Calculated properties

According to HSE06 ΔSCF on r2SCAN+rVV10 geometries, a C atom (in a molecule with no bond to the surface; bonded to 4 C) of intact adsorbed tBuCOOH on a-SiO2 with OH coverage of 4.1 nm⁻² (coverage 0.69 per nm²) (remark: its lab check passed, but had no case like this; one small patch, and a learned potential made the glass; the surface is metastable, as it has a lower form) has a C 1s core ionization energy (relative to the vacuum level of the surface with no adsorbate, calibrated using one experimental peak) of 291.04 eV. According to LAK on r2SCAN geometries, an H atom (neighbours Ga at 1.57 Å (which has 3 O), In at 1.99 Å (5 O); nearest O at 2.24 and 2.51 Å) at an O vacancy holding one H (charge -1; as H on metal; the missing O was bonded to 2 In and 1 Ga; nearest metals In at 1.7 Å, In at 1.8 Å, In at 2.1 Å, In at 3.0 Å and In at 3.6 Å) in a-InGaZnO (In:Ga:Zn = 4:1:1) (remark: such values missed their lab check, which had only other elements; a learned potential made the glass; it may ionize in a larger cell; metals trap two of the electrons, and in HSE06 such forms are almost never as stable as charge +1) has a ²H quadrupole coupling constant C_Q of 0.099 MHz and a quadrupolar asymmetry parameter ηQ of 0.08. According to transition-state theory on r2SCAN+rVV10, the reaction Zr(NMe2)4 → C8H23N4Zr* + H* (by C-H scission; Zr(NMe2)4 = tetrakis(dimethylamido)zirconium) on bare ruthenium(0001) (1.01 nm² cell, gas at 10 Pa) (remark: this method missed its lab check on sticking probabilities; crowded by its periodic images) has an activation energy of the reaction from the adsorbed state, from the local Arrhenius slope at 250 °C of 0.31 eV, a log₁₀ of the Arrhenius prefactor for the surface reaction starting from the adsorbed state, in s⁻¹, at 250 °C of 13.2, a log10 of the first-order rate constant for reaction of the adsorbed species, in s⁻¹, at 250 °C of 10.2, a log kb (base 10, backward reaction, s⁻¹) at 250 °C of 4.0 and a log10 γ (γ = reaction probability per collision) at 250 °C of 0.0. At the r2SCAN+rVV10 level, a surface Hf atom (bonded to 6 O, and to N of the adsorbate; 1.8 Å below the adsorbate-free surface's top heavy atom) beside intact adsorbed NH3 on hydroxylated m-HfO2(-111) with terminal and bridging OH coverages of 2.3 and 2.3 nm⁻² (coverage 0.76 per nm²) shows a minimum bond distance r_min(Hf–O) of 2.07 angstrom, a maximum Hf–O bond length of 2.24 angstrom and a surface–adsorbate Hf–N bond length of 2.35 angstrom. At the PBEsol level, Dy-substituted polar orthorhombic HfO2 with Dy on 6.25% of cation sites and 1.56% of the O sites vacant to compensate it (stress-free, one quasi-random Hf30Dy2O63 cell, single domain, axis 1 the long one and 3 along the polarization as counted from fluorite) (remark: not checked against measurements) shows a piezoelectric tensor component e33 of -1.29 C/m², a piezoelectric tensor component e31 of -1.33 C/m², a piezoelectric tensor component e32 of -1.35 C/m², a piezoelectric tensor component e15 of -0.19 C/m² and a piezoelectric tensor component e24 of 0.65 C/m². At the scalar-relativistic CCSD(T) level, the N–Sb pair (neutral atoms, isolated) (lowest electronic state found, classical scattering by the repulsive part of the potential, by centre-of-mass energy) (remark: not checked against measurements) shows a momentum-transfer cross section at 100 eV of 3.06 Å², a momentum-transfer cross section at 300 eV of 1.75 Å², a momentum-transfer cross section at 1000 eV of 0.847 Å² and a momentum-transfer cross section at 3000 eV of 0.375 Å². According to ωB97X-D3(BJ), gaseous AlOCl (name: chlorooxoaluminium) has a ZPE of 0.126 eV. According to HISS, O vacancy in the vicinity of the a-Al2O3/a-ZrO2 interface (3.1 Å into the amorphous Al2O3 from interface 2, at a site bonded to 3 Al) (remark: one site in one model; a metastable level in HSE06; the same calculation in HSE06 missed its lab check) has a +1/0 CTL referenced to the VBM of amorphous ZrO2 of 4.33 eV. At the PBE0-D3(BJ)//ωB97X-D3(BJ) level, electron-impact ion-pair formation from gas-phase VOBr giving VO⁺ and Br⁻ (remark: not checked against measurements) shows a thermochemical threshold at 0 K of 7.89 eV. According to PBEsol on r2SCAN geometries, the recoil ejection of Mo from the surface of bare Mo(110) (kick along the outward normal to the Mo atom, which has 10 Mo-Mo bonds to the surface and is outermost, 0.84 nm² cell at 0 K) (remark: the same calculation in r2SCAN missed its lab check on differences between elements' cohesive energies) has a rigid dissociation energy for loss of neutral Mo (no atoms relaxed) of 8.95 eV. According to HSE06 (relaxed in HSE06), N_O in amorphous In-Ga-Zn-O (In:Ga:Zn = 2:2:1) (at an O site originally bonded to Ga at 1.83 Å, Zn at 1.99 Å, In at 2.18 Å) (remark: a learned potential made the glass; not checked against measurements, and a related check on crystals missed; one site in one model) has a donor ionization energy (+1/0) of 0.88 eV, a charge-state transition level (0/-1) under the CBM of 0.77 eV, a charge-state transition level (+1/-1) referenced to the VBM of 1.63 eV, a charge-state transition level (+1/0) referenced to the VBM of 1.58 eV and an acceptor ionization energy (0/-1) of 1.69 eV. At the LAK on r2SCAN geometries level, an In atom (bonded to 4 O; 3.33 Å from the defect) at an O vacancy holding two H (charge +2; as one H on metal and a hydroxyl; the missing O was bonded to 2 In and 2 Zn; nearest metals Zn at 2.0 Å, In at 2.1 Å, In at 2.6 Å, Zn at 3.0 Å and Zn at 3.0 Å) in amorphous In-Zn-O with In:Zn = 1:2 (remark: such values missed their lab check, which had only other elements; a learned potential made the glass) shows a ¹¹⁵In C_Q of -142 MHz. At the r2SCAN+rVV10 level, zinc-blende-type GaN alloyed with Zr, with cation-site fractions of 18.8% Zr and 6.25% compensating vacancies (stress-free, one quasi-random Ga36Zr9N48 cell) (remark: not checked against measurements) shows an energy difference from the wurtzite phase, E − E_wurtzite of 44.4 meV per formula unit. At the PBEsol ΔSCF on r2SCAN+rVV10 geometries level, a surface Si atom (bonded to 3 Ge, and to Hf of the adsorbate; level with the adsorbate-free surface's top heavy atom) beside the adsorbed product of the step Si-H* + HfCl4 → Si-HfCl3* + HCl on (100)-oriented Si0.5Ge0.5 in the 2×1 dimer reconstruction with one chemisorbed H at every dimer atom (coverage 0.82 per nm²) (remark: its lab check passed, but had no case like this; one random arrangement of the alloy; the product may have lower forms) shows a Si 2p3/2 core ionization energy (relative to the vacuum level of the surface with no adsorbate, calibrated using one experimental peak) of 103.82 eV and a Si 2p3/2 CLS relative to the substrate component of -0.27 eV. According to rev-vdW-DF2//r2SCAN+rVV10, the reaction [C6H6N]* + MoCl5 → Cl* + [C6H6N]MoCl4 at a full inhibitor layer of aniline (bound by aniline → C6H6N* + ½ H2; 4.5 per nm²) on bare TiN(100) (1.78 nm² cell) (remark: not checked against measurements; other bonds change too) has a reaction energy from the separated reactants to the separated products of -0.37 eV. At the r2SCAN level, argon trapped by the aluminum vacancy in scandium trialuminide [Pm-3m, no. 221] (Ar next to 4 Sc and 8 Al) shows a net Bader charge of argon of -0.30 e and an Ar Bader volume of 18.2 Å3.